DFT results

Mg$_4$CuAs$_3$ (space group P$\bar{6}$m2, No. 187) by PBEsol → density of states within about 0.2 eV of the Fermi level 0.173 states/eV per atom
GeOS3Zr (space group Amm2, no. 38) by r2SCAN → density of states within about 0.2 eV of the Fermi level 0.194 states/eV per atom
Ni$_2$In$_3$ (space group P$\bar{3}$m1, No. 164) by PBEsol → density of states within about 0.2 eV of the Fermi level 0.345 states/eV per atom
MgGa5P4 (space group R3m) by r²SCAN+rVV10 → density of states within about 0.2 eV of the Fermi level 0.286 states/eV per atom
Ge$_7$C (space group P3m1, No. 156), (0001) plane strained biaxially by -0.8% by PBE (remark: doubtful: the k-mesh, or the interpolation on it, may be too coarse) → density of states within about 0.2 eV of the Fermi level 0.089 states/eV per atom
NaCl-type LaSb by AM05 → density of states within about 0.2 eV of the Fermi level 0.157 states/eV per atom, mean Fermi velocity 5.114 10⁵ m/s
D022 Al$_3$Ti (space group I4/mmm, No. 139) by LDA → density of states within about 0.2 eV of the Fermi level 0.436 states/eV per atom, mean Fermi velocity 4.582 10⁵ m/s
antiperovskite InLu$_3$N (space group Pm$\bar{3}$m, No. 221) by PBEsol → density of states within about 0.2 eV of the Fermi level 0.348 states/eV per atom
Mn$_2$ReCSn (space group P4/mmm, No. 123), (001) plane strained biaxially by +0.5% by PBEsol → density of states within about 0.2 eV of the Fermi level 0.588 states/eV per atom, spin polarisation near the Fermi level -23.87 %, largest spin moment on one atom 1.345 μB, energy relative to the unstrained cell 1.054 meV/atom, mean in-plane stress, positive in tension 2.849 GPa
Bi$_2$Pt$_2$ZrSr (space group R3m, No. 160), (0001) plane strained biaxially by +2.25% by PBE (remark: doubtful) → density of states within about 0.2 eV of the Fermi level 0.126 states/eV per atom
HfCl$_3$ (space group P6$_3$/mcm, No. 193), under an applied pressure of 0.5 GPa by r²SCAN+D3(BJ) (remark: doubtful) → density of states within about 0.2 eV of the Fermi level 0.296 states/eV per atom
TiSi (space group Cmmm, No. 65) by LAK → density of states within about 0.2 eV of the Fermi level 0.517 states/eV per atom, mean Fermi velocity 4.772 10⁵ m/s
PbGe$_9$ (space group Imm2, No. 44) by MS2 (remark: doubtful) → density of states within about 0.2 eV of the Fermi level 0.040 states/eV per atom
RuNi (space group R-3m), +2% biaxial strain in the (0001) plane, other dimensions held by PBE → density of states within about 0.2 eV of the Fermi level 1.496 states/eV per atom, energy relative to the unstrained cell 17.98 meV/atom, mean in-plane stress, positive in tension 11.18 GPa
AlBNP (space group P3m1) by r²SCAN+rVV10 → density of states within about 0.2 eV of the Fermi level 0.130 states/eV per atom
rock-salt SiC (space group Fm$\bar{3}$m, No. 225) by r2SCAN → density of states within about 0.2 eV of the Fermi level 0.101 states/eV per atom
Ag$_4$AsI (space group I4/mmm, No. 139) by revTPSS → density of states within about 0.2 eV of the Fermi level 0.364 states/eV per atom
ZrTi3Si2Ge2 (space group Pm), at 16 GPa by LDA → density of states within about 0.2 eV of the Fermi level 0.355 states/eV per atom
Ag$_7$Li (space group Fm$\bar{3}$m, No. 225) by PBEsol → density of states within about 0.2 eV of the Fermi level 0.277 states/eV per atom
Al$_5$Ag$_2$Ni (space group Pmm2, No. 25), (001) plane strained biaxially by -2.4% by PBEsol → density of states within about 0.2 eV of the Fermi level 0.401 states/eV per atom, energy relative to the unstrained cell 4.403 meV/atom, mean in-plane stress, positive in tension -1.400 GPa
AlMn$_3$Ni$_4$ (space group Im$\bar{3}$m, No. 229) by PBE → density of states within about 0.2 eV of the Fermi level 0.783 states/eV per atom, spin polarisation near the Fermi level -45.83 %, largest spin moment on one atom 3.363 μB
L12 Co$_3$Nb by SCAN → density of states within about 0.2 eV of the Fermi level 0.703 states/eV per atom, mean Fermi velocity 3.063 10⁵ m/s
Hf2SiGe (space group C2/m) by r2SCAN → density of states within about 0.2 eV of the Fermi level 0.371 states/eV per atom, mean Fermi velocity 5.579 10⁵ m/s
TaHfN$_2$ (space group P$\bar{6}$m2, No. 187) by SCAN → density of states within about 0.2 eV of the Fermi level 0.305 states/eV per atom, mean Fermi velocity 5.144 10⁵ m/s
TaBiSe$_4$ (space group P$\bar{6}$m2, No. 187), (0001) plane strained biaxially by +1.5% by r2SCAN → density of states within about 0.2 eV of the Fermi level 0.736 states/eV per atom
perovskite MgCNi$_3$, -1.6% uniaxial deformation along [001] by LAK → density of states within about 0.2 eV of the Fermi level 0.867 states/eV per atom
Zr3Mo3GaSn (space group R3), at 12 GPa by PBEsol → density of states within about 0.2 eV of the Fermi level 1.040 states/eV per atom
Mo$_3$W$_3$B$_2$P$_2$ (space group Amm2, No. 38) by SCAN → density of states within about 0.2 eV of the Fermi level 0.504 states/eV per atom
Ta$_4$HfC$_5$ (space group R$\bar{3}$m, No. 166), (0001) plane strained biaxially by +0.5% by r2SCAN → density of states within about 0.2 eV of the Fermi level 0.256 states/eV per atom
Sn$_2$Ni$_2$Cu$_3$Ag (space group Pm, No. 6) by PBEsol → density of states within about 0.2 eV of the Fermi level 0.431 states/eV per atom
RhFe$_3$N (space group Pm$\bar{3}$m, No. 221) by LDA (remark: doubtful) → density of states within about 0.2 eV of the Fermi level 1.439 states/eV per atom
NaSn3 (space group Pm-3m) by PW91 → density of states within about 0.2 eV of the Fermi level 0.433 states/eV per atom